gaseous NbF5(py)⁺, doublet, cation of: pentafluoro(pyridine)niobium by ωB97X-D3(BJ) -> largest F-Nb-N angle 180 degrees